Calculated properties

[SevenNet-0 (machine-learned potential)] LaYSc2O6 [R3]: C44 = 40.01 GPa, maximum phonon frequency at Γ (simulation cell) = 592.9 cm^-1
[r²SCAN] Li8Na4Hg3Pb [Pm-3m]: density = 4.877 g/cm³, avg. NN distance rNN = 2.975 Å, lattice constant a = 6.880 Å, average nearest-neighbor distance around Pb (CN = 8) = 2.987 Å, average nearest-neighbor distance around Hg (CN = 8) = 2.977 Å
[r²SCAN] Al₂CoRu [P4/mmm], Al_Ru⁰ defect, 32-atom cell, from the pure elements: energy of formation = 0.5 eV
[revPBE] ordered AlP₀.₅As₀.₂₅Sb₀.₂₅ [R3m], (112̄0)-oriented surface, 8.1 Å film: electron affinity (EA) = 4.0 eV
[RPBE] ZnSiN2 [P3m1], (11-20) surface, 6.2 Å film: IP = 5.1 eV
[PBEsol] CaZn3O4 [Amm2], (010) surface, 3.9 Å film: vacuum work function = 5.6 eV
[PBEsol] W2MoCrN4 [P-3m1], neutral Mo vacancy, 32-atom cell (remark: doubtful): D(E) averaged from about 0.4 eV below to about 0.4 eV above EF = 0.484 states/eV per atom
[PBEsol] MnKCsH₆ [F4̄3m], (110)-oriented surface, 6.0 Å film: largest on-site spin moment = 2.947 μB